* zirconium titanium carbide Zr2TiC3 (Immm, no. 71), spin-orbit: if heavy: DFT (r2SCAN) logarithmic average phonon frequency ω_log in r2SCAN, including any spin-orbit correction 38.6 meV, electron–phonon coupling constant times mean square phonon energy (r2SCAN, including any spin–orbit correction) 554 meV²
* La3CoGa10 intermetallic (Immm, no. 71), spin-orbit: if heavy: DFT (r2SCAN) logarithmic average phonon frequency ω_log in r2SCAN, including any spin-orbit correction 13.4 meV, electron–phonon coupling constant times mean square phonon energy (r2SCAN, including any spin–orbit correction) 88 meV²
* Sr2CaRh intermetallic (Pnma, no. 62), spin-orbit: if heavy: DFT (r2SCAN) logarithmic average phonon frequency ω_log in r2SCAN, including any spin-orbit correction 8.3 meV, product λ⟨ω²⟩ of EPC constant and mean square phonon frequency 16.8 meV²
* calcium rhodium germanide CaRhGe (P4/nmm, no. 129), spin-orbit: if heavy: DFT (r2SCAN) logarithmic average phonon frequency ω_log in r2SCAN, including any spin-orbit correction 15.9 meV, electron–phonon coupling constant times mean square phonon energy (r2SCAN, including any spin–orbit correction) 98 meV²
* MgAl2 intermetallic (Fd-3m, no. 227), spin-orbit: if heavy: DFT (r2SCAN) logarithmic average phonon frequency ω_log in r2SCAN, including any spin-orbit correction 22.2 meV, r2SCAN London penetration depth λ_L in the clean limit, including any SOC correction 29 nm, clean-limit coherence length (r2SCAN, with any SOC correction) 1856 nm, electron–phonon coupling constant times mean square phonon energy (r2SCAN, including any spin–orbit correction) 295 meV²
* scandium zirconium nitride Sc4ZrN5 (I4/m, no. 87), spin-orbit: if heavy: DFT (r2SCAN) logarithmic average phonon frequency ω_log in r2SCAN, including any spin-orbit correction 48.3 meV, electron–phonon coupling constant times mean square phonon energy (r2SCAN, including any spin–orbit correction) 728 meV²
* Ag3SiS4 (Pmn2_1, no. 31), spin-orbit: if heavy: DFT (r2SCAN) logarithmic average phonon frequency ω_log in r2SCAN, including any spin-orbit correction 7.2 meV, r2SCAN London penetration depth λ_L in the clean limit, including any SOC correction 157 nm, clean-limit coherence length (r2SCAN, with any SOC correction) 46 nm, relative width of the superconducting gap distribution on the Fermi surface in r2SCAN, with any spin-orbit coupling correction 27 %, electron–phonon coupling constant times mean square phonon energy (r2SCAN, including any spin–orbit correction) 260 meV²
* Ti4CO (I-4m2, no. 119), spin-orbit: if heavy: DFT (r2SCAN) logarithmic average phonon frequency ω_log in r2SCAN, including any spin-orbit correction 21.9 meV, r2SCAN London penetration depth λ_L in the clean limit, including any SOC correction 88 nm, clean-limit coherence length (r2SCAN, with any SOC correction) 153 nm, relative width of the superconducting gap distribution on the Fermi surface in r2SCAN, with any spin-orbit coupling correction 48 %, electron–phonon coupling constant times mean square phonon energy (r2SCAN, including any spin–orbit correction) 597 meV²
* scandium titanium nitride ScTi2N2 (C2/m, no. 12), spin-orbit: if heavy: DFT (r2SCAN) logarithmic average phonon frequency ω_log in r2SCAN, including any spin-orbit correction 31.0 meV, London penetration depth λ_L in the clean limit 84 nm, clean-limit coherence length (r2SCAN, with any SOC correction) 406 nm, electron–phonon coupling constant times mean square phonon energy (r2SCAN, including any spin–orbit correction) 633 meV²
* diniobium carbide (Pbcn, no. 60), spin-orbit: if heavy: DFT (r2SCAN) logarithmic average phonon frequency ω_log in r2SCAN, including any spin-orbit correction 24.2 meV, r2SCAN London penetration depth λ_L in the clean limit, including any SOC correction 85 nm, clean-limit coherence length (r2SCAN, with any SOC correction) 2961 nm, electron–phonon coupling constant times mean square phonon energy (r2SCAN, including any spin–orbit correction) 432 meV²
* La2PdGa3 (Pmc21), spin-orbit: if heavy: DFT (r2SCAN) logarithmic average phonon frequency ω_log in r2SCAN, including any spin-orbit correction 9.3 meV, r2SCAN London penetration depth λ_L in the clean limit, including any SOC correction 105 nm, clean-limit coherence length (r2SCAN, with any SOC correction) 69 nm, relative width of the superconducting gap distribution on the Fermi surface in r2SCAN, with any spin-orbit coupling correction 22 %, product λ⟨ω²⟩ of EPC constant and mean square phonon frequency 95.2 meV²
* lanthanum rhodium selenide La3RhSe2 (C2/m, no. 12), spin-orbit: if heavy: DFT (r2SCAN) logarithmic average phonon frequency ω_log in r2SCAN, including any spin-orbit correction 8.4 meV, r2SCAN London penetration depth λ_L in the clean limit, including any SOC correction 116 nm, clean-limit coherence length (r2SCAN, with any SOC correction) 855 nm, electron–phonon coupling constant times mean square phonon energy (r2SCAN, including any spin–orbit correction) 47 meV²
* La2Rh intermetallic (Pnma, no. 62), spin-orbit: if heavy: DFT (r2SCAN) logarithmic average phonon frequency ω_log in r2SCAN, including any spin-orbit correction 7.2 meV, r2SCAN London penetration depth λ_L in the clean limit, including any SOC correction 91 nm, clean-limit coherence length (r2SCAN, with any SOC correction) 106 nm, relative width of the superconducting gap distribution on the Fermi surface in r2SCAN, with any spin-orbit coupling correction 24 %, electron–phonon coupling constant times mean square phonon energy (r2SCAN, including any spin–orbit correction) 61 meV²
* lanthanum rhodium gallium germanide LaRhGa4Ge2 (R-3m, no. 166), spin-orbit: if heavy: DFT (r2SCAN) logarithmic average phonon frequency ω_log in r2SCAN, including any spin-orbit correction 10.5 meV, r2SCAN London penetration depth λ_L in the clean limit, including any SOC correction 62 nm, clean-limit coherence length (r2SCAN, with any SOC correction) 646 nm, relative width of the superconducting gap distribution on the Fermi surface in r2SCAN, with any spin-orbit coupling correction 102 %, electron–phonon coupling constant times mean square phonon energy (r2SCAN, including any spin–orbit correction) 104 meV²
* titanium indium nitride Ti2InN (P6_3/mmc, no. 194), spin-orbit: if heavy: DFT (r2SCAN) logarithmic average phonon frequency ω_log in r2SCAN, including any spin-orbit correction 27.7 meV, r2SCAN London penetration depth λ_L in the clean limit, including any SOC correction 70 nm, clean-limit coherence length (r2SCAN, with any SOC correction) 310 nm, relative width of the superconducting gap distribution on the Fermi surface in r2SCAN, with any spin-orbit coupling correction 118 %, electron–phonon coupling constant times mean square phonon energy (r2SCAN, including any spin–orbit correction) 542 meV²
* LaMg4Pd (Cmcm), spin-orbit: if heavy: DFT (r2SCAN) logarithmic average phonon frequency ω_log in r2SCAN, including any spin-orbit correction 10.3 meV, r2SCAN London penetration depth λ_L in the clean limit, including any SOC correction 63 nm, clean-limit coherence length (r2SCAN, with any SOC correction) 563 nm, electron–phonon coupling constant times mean square phonon energy (r2SCAN, including any spin–orbit correction) 105 meV²
* ScZrN2 (P4/mmm), spin-orbit: if heavy: DFT (r2SCAN) logarithmic average phonon frequency ω_log in r2SCAN, including any spin-orbit correction 40.9 meV, r2SCAN London penetration depth λ_L in the clean limit, including any SOC correction 35 nm, clean-limit coherence length (r2SCAN, with any SOC correction) 939 nm, relative width of the superconducting gap distribution on the Fermi surface in r2SCAN, with any spin-orbit coupling correction 156 %, electron–phonon coupling constant times mean square phonon energy (r2SCAN, including any spin–orbit correction) 949 meV²
* lanthanum aluminum germanide La2Al2Ge3 (R-3m, no. 166), spin-orbit: if heavy: DFT (r2SCAN) logarithmic average phonon frequency ω_log in r2SCAN, including any spin-orbit correction 15.3 meV, electron–phonon coupling constant times mean square phonon energy (r2SCAN, including any spin–orbit correction) 67 meV²
* zirconium niobium carbide ZrNbC2 (C2/m, no. 12), spin-orbit: if heavy: DFT (r2SCAN) logarithmic average phonon frequency ω_log in r2SCAN, including any spin-orbit correction 31.5 meV, London penetration depth λ_L in the clean limit 48 nm, clean-limit coherence length (r2SCAN, with any SOC correction) 99 nm, relative width of the superconducting gap distribution on the Fermi surface in r2SCAN, with any spin-orbit coupling correction 24 %, electron–phonon coupling constant times mean square phonon energy (r2SCAN, including any spin–orbit correction) 1197 meV²
* MoZn3 (I4/mmm), spin-orbit: if heavy: DFT (r2SCAN) logarithmic average phonon frequency ω_log in r2SCAN, including any spin-orbit correction 12.4 meV, r2SCAN London penetration depth λ_L in the clean limit, including any SOC correction 62 nm, clean-limit coherence length (r2SCAN, with any SOC correction) 926 nm, product λ⟨ω²⟩ of EPC constant and mean square phonon frequency 101 meV²
* YMgGa3 intermetallic (I-4m2, no. 119), spin-orbit: if heavy: DFT (r2SCAN) logarithmic average phonon frequency ω_log in r2SCAN, including any spin-orbit correction 12.0 meV, r2SCAN London penetration depth λ_L in the clean limit, including any SOC correction 52 nm, clean-limit coherence length (r2SCAN, with any SOC correction) 131 nm, relative width of the superconducting gap distribution on the Fermi surface in r2SCAN, with any spin-orbit coupling correction 37 %, electron–phonon coupling constant times mean square phonon energy (r2SCAN, including any spin–orbit correction) 167 meV², thermodynamic critical field μ₀H_c(T = 0 K) 37 mT
* MgAg2In3 (P-4m2), spin-orbit: if heavy: DFT (r2SCAN) logarithmic average phonon frequency ω_log in r2SCAN, including any spin-orbit correction 9.6 meV, r2SCAN London penetration depth λ_L in the clean limit, including any SOC correction 33 nm, intrinsic coherence length ξ_0 4416 nm, electron–phonon coupling constant times mean square phonon energy (r2SCAN, including any spin–orbit correction) 65 meV²
* barium cadmium germanide BaCd4Ge2 (P4_2/mnm, no. 136), spin-orbit: if heavy: DFT (r2SCAN) logarithmic average phonon frequency ω_log in r2SCAN, including any spin-orbit correction 7.4 meV, r2SCAN London penetration depth λ_L in the clean limit, including any SOC correction 72 nm, clean-limit coherence length (r2SCAN, with any SOC correction) 129 nm, relative width of the superconducting gap distribution on the Fermi surface in r2SCAN, with any spin-orbit coupling correction 29 %, electron–phonon coupling constant times mean square phonon energy (r2SCAN, including any spin–orbit correction) 83 meV²
* Rb2Ag2Zn intermetallic (Immm, no. 71), spin-orbit: if heavy: DFT (r2SCAN) logarithmic average phonon frequency ω_log in r2SCAN, including any spin-orbit correction 6.7 meV, r2SCAN London penetration depth λ_L in the clean limit, including any SOC correction 53 nm, clean-limit coherence length (r2SCAN, with any SOC correction) 2966 nm, electron–phonon coupling constant times mean square phonon energy (r2SCAN, including any spin–orbit correction) 29 meV², thermodynamic critical field μ₀H_c(T = 0 K) 2 mT
* ZrNb2C3 (P-3m1), spin-orbit: if heavy: DFT (r2SCAN) logarithmic average phonon frequency ω_log in r2SCAN, including any spin-orbit correction 29.0 meV, r2SCAN London penetration depth λ_L in the clean limit, including any SOC correction 48 nm, clean-limit coherence length (r2SCAN, with any SOC correction) 65 nm, relative width of the superconducting gap distribution on the Fermi surface in r2SCAN, with any spin-orbit coupling correction 19 %, electron–phonon coupling constant times mean square phonon energy (r2SCAN, including any spin–orbit correction) 1235 meV², depairing current density J_d of the defect-free crystal 67.7 MA/cm²
* titanium niobium carbide TiNb2C2 (R-3m, no. 166), spin-orbit: if heavy: DFT (r2SCAN) logarithmic average phonon frequency ω_log in r2SCAN, including any spin-orbit correction 31.4 meV, electron–phonon coupling constant times mean square phonon energy (r2SCAN, including any spin–orbit correction) 459 meV²
* scandium zirconium nitride Sc2ZrN3 (P-3m1, no. 164), spin-orbit: if heavy: DFT (r2SCAN) logarithmic average phonon frequency ω_log in r2SCAN, including any spin-orbit correction 40.9 meV, r2SCAN London penetration depth λ_L in the clean limit, including any SOC correction 47 nm, intrinsic coherence length ξ_0 1407 nm, electron–phonon coupling constant times mean square phonon energy (r2SCAN, including any spin–orbit correction) 856 meV²
* hcp magnesium (P6_3/mmc, no. 194), spin-orbit: if heavy: DFT (r2SCAN) logarithmic average phonon frequency ω_log in r2SCAN, including any spin-orbit correction 21.0 meV, electron–phonon coupling constant times mean square phonon energy (r2SCAN, including any spin–orbit correction) 133 meV²
* titanium niobium carbide TiNb5C5 (Cm, no. 8), spin-orbit: if heavy: DFT (r2SCAN) logarithmic average phonon frequency ω_log in r2SCAN, including any spin-orbit correction 34.1 meV, r2SCAN London penetration depth λ_L in the clean limit, including any SOC correction 67 nm, clean-limit coherence length (r2SCAN, with any SOC correction) 913 nm, electron–phonon coupling constant times mean square phonon energy (r2SCAN, including any spin–orbit correction) 816 meV², depairing current density J_d of the defect-free crystal 2.46 MA/cm²
* TiVN (P31m), spin-orbit: if heavy: DFT (r2SCAN) logarithmic average phonon frequency ω_log in r2SCAN, including any spin-orbit correction 32.1 meV, r2SCAN London penetration depth λ_L in the clean limit, including any SOC correction 98 nm, clean-limit coherence length (r2SCAN, with any SOC correction) 710 nm, electron–phonon coupling constant times mean square phonon energy (r2SCAN, including any spin–orbit correction) 583 meV²
* Sc2TiN3 (Immm), spin-orbit: if heavy: DFT (r2SCAN) logarithmic average phonon frequency ω_log in r2SCAN, including any spin-orbit correction 40.2 meV, r2SCAN London penetration depth λ_L in the clean limit, including any SOC correction 47 nm, clean-limit coherence length (r2SCAN, with any SOC correction) 933 nm, electron–phonon coupling constant times mean square phonon energy (r2SCAN, including any spin–orbit correction) 889 meV²
* titanium niobium carbide Ti2Nb2C3 (R-3m, no. 166), spin-orbit: if heavy: DFT (r2SCAN) logarithmic average phonon frequency ω_log in r2SCAN, including any spin-orbit correction 36.2 meV, electron–phonon coupling constant times mean square phonon energy (r2SCAN, including any spin–orbit correction) 631 meV², thermodynamic critical field μ₀H_c(T = 0 K) 0 mT